Computed values

Task: estimate the TPSS result for Cs2Rb3CuSb2 (R3m) (remark: doubtful: it includes the strain energy of another functional's geometry).
Answer: energy of mixing from Cs5CuSb2 and Rb5CuSb2 in the R-3m structure -10.24 meV/atom

Q: What does TPSS give for rhombohedral cesium rubidium copper antimonide (Cs<sub>4</sub>RbCuSb<sub>2</sub>) (R-3m) (remark: doubtful: it includes the strain energy of another functional's geometry)?
A: The energy of mixing from Cs5CuSb2 and Rb5CuSb2 in the R-3m structure is 13.34 meV/atom.